r²SCAN+rVV10 run on amorphous SiO2 of ordinary density, built by bond switching, one CO2 molecule, at one cell's bottleneck, in a ring of 7 Si and 7 O atoms, centred 2.5 Å from the nearest atom of the undisturbed glass, closest contact O to O 2.49 Å (remark: the glass is a bond-switching model) finished: length of the hop over the barrier = 3.3 Å, largest net move of an atom of the glass in the hop over the barrier = 0.2 Å, barrier of that single hop from its shallower side (at coarser settings) = 0.51 eV, barrier of that single hop from its deeper side (at coarser settings) = 0.78 eV
r²SCAN+rVV10 run on amorphous Si28B24N54C8H10 cell representing SiBCN with 8 at.% H, one H2 molecule, at one cell's bottleneck, in a ring of 4 Si, 5 B and 9 N atoms, centred 1.78 Å from the nearest atom of the undisturbed glass, closest contact H to H 1.84 Å (remark: the glass is a bond-switching model; for the intact gas, which may also react with the glass) finished: length of the hop over the barrier = 3.2 Å, largest net move of an atom of the glass in the hop over the barrier = 0.0 Å, barrier of that single hop from its shallower side (at coarser settings) = 0.08 eV, barrier of that single hop from its deeper side (at coarser settings) = 0.25 eV
r²SCAN+rVV10 run on OSG network (SiCOH) of composition Si32C16O48H32 whose bridging units are 25% CH2, one He atom, at one cell's bottleneck, in a ring of 7 Si and 7 O atoms, centred 2.46 Å from the nearest atom of the undisturbed glass, closest contact He to O 2.52 Å (remark: the glass is a bond-switching model) finished: length of the hop over the barrier = 4.5 Å, largest net move of an atom of the glass in the hop over the barrier = 0.1 Å, barrier of that single hop from its shallower side (at coarser settings) = 0.10 eV, barrier of that single hop from its deeper side (at coarser settings) = 0.11 eV
r²SCAN+rVV10 run on porous organosilicate glass (SiCOH) with a CH3:Si ratio of 2:3 (Si27C18O45H54 model), one N2 molecule, at one cell's bottleneck, centred 2.87 Å from the nearest atom of the undisturbed glass, closest contact N to H 2.90 Å (remark: the glass is a bond-switching model; a lower path may be missing; the top is approximate, as no saddle converged) finished: length of the hop over the barrier = 3.8 Å, largest net move of an atom of the glass in the hop over the barrier = 0.4 Å, barrier of that single hop from its shallower side (at coarser settings) = 0.02 eV, barrier of that single hop from its deeper side (at coarser settings) = 0.03 eV
r²SCAN+rVV10 run on borophosphosilicate glass with three B and two P to 14 Si (modelled as Si28B6P4O75), one H2 molecule, at one cell's bottleneck, in a ring of 5 Si, 3 B, 2 P and 10 O atoms, centred 1.93 Å from the nearest atom of the undisturbed glass, closest contact H to O 2.23 Å (remark: the glass is a bond-switching model) finished: length of the hop over the barrier = 3.2 Å, largest net move of an atom of the glass in the hop over the barrier = 0.4 Å, barrier of that single hop from its shallower side (at coarser settings) = 0.01 eV, barrier of that single hop from its deeper side (at coarser settings) = 0.51 eV
r²SCAN+rVV10 run on hydrogenated amorphous silicon carbon nitride (SiCN:H) with 39 at.% H (model composition Si36N22C28H54), one HF molecule, at one cell's bottleneck, in a ring of 13 Si, 10 C and 3 N atoms, centred 2 Å from the nearest atom of the undisturbed glass, closest contact H to H 1.58 Å (remark: the glass is a bond-switching model; for the intact gas, which may also react with the glass) finished: length of the hop over the barrier = 4.2 Å, largest net move of an atom of the glass in the hop over the barrier = 0.4 Å, barrier of that single hop from its shallower side (at coarser settings) = 0.34 eV, barrier of that single hop from its deeper side (at coarser settings) = 0.76 eV
r²SCAN+rVV10 run on 7 at.% F-doped silica glass (SiOF) modeled as Si36F8O68, one He atom, at one cell's bottleneck, in a ring of 12 Si and 12 O atoms, centred 2.53 Å from the nearest atom of the undisturbed glass, closest contact He to O 2.60 Å (remark: the glass is a bond-switching model) finished: length of the hop over the barrier = 5.1 Å, largest net move of an atom of the glass in the hop over the barrier = 0.1 Å, barrier of that single hop from its shallower side (at coarser settings) = 0.04 eV, barrier of that single hop from its deeper side (at coarser settings) = 0.07 eV
r²SCAN+rVV10 run on a-SiO2 with OH:Si = 1:6 (Si36O75H6 cell), one CO molecule, at one cell's bottleneck, in a ring of 12 Si and 12 O atoms, centred 0.5 Å from the nearest atom of the undisturbed glass, closest contact C to H 2.50 Å (remark: the glass is a bond-switching model; the top is approximate, as no saddle converged) finished: length of the hop over the barrier = 4.4 Å, largest net move of an atom of the glass in the hop over the barrier = 1.4 Å, barrier of that single hop from its shallower side (at coarser settings) = 0.14 eV, barrier of that single hop from its deeper side (at coarser settings) = 0.19 eV